First-principles data

When Cs2ZnSnTe4 (I-42m) is calculated with r2SCAN+SOC, the CBM effective mass is 0.45 mₑ.
We ran DFT-PBEsol on Mg2Pd2Al intermetallic (Immm, no. 71) and found that its wavenumber of the lowest-lying optical phonon at the Brillouin zone centre (negative if imaginary) is 83.53 cm⁻¹.
We ran HSEsol+SOC on the indium selenide In2Se (P-3m1, no. 164) (fixed In2Te cell) and found that its wavenumber of the lowest-lying optical phonon at the Brillouin zone centre (negative if imaginary) is 61.46 cm⁻¹.
When Cu2InGaSe2O2 (Fmm2, no. 42) is calculated with SevenNet-l3i5 (machine-learned potential) (remark: without LO-TO splitting), the highest phonon wavenumber at q = 0 (without LO–TO splitting) is 435 cm⁻¹.
When the cesium sodium selenide CsNaSe (P4/nmm, no. 129) (fixed RbNaSe cell) is calculated with DFT-HSE06, the calculated minimum vertical band gap is 3.490 eV.
When the magnesium mercury zinc sulfide Mg3Hg2ZnS6 (P3m1, no. 156) is calculated with DFT-PBEsol, the K0 is 61 GPa.
We ran DFT-PBEsol on CsSrH2F (P4/mmm, no. 123) (pressure: 0.5 GPa) and found that its wavenumber of the lowest-lying optical phonon at the Brillouin zone centre (negative if imaginary) is 37.84 cm⁻¹, its average electronic part of the relative permittivity is 3.067, its n∞ (orientational average) is 1.751 and its optical birefringence (extraordinary minus ordinary) is -0.013.
When SrMn2Bi2 intermetallic (P-3m1, no. 164) is calculated with SevenNet-0 (machine-learned potential) (remark: not the ground state), the mean atomic volume is 30.5 Å3/atom.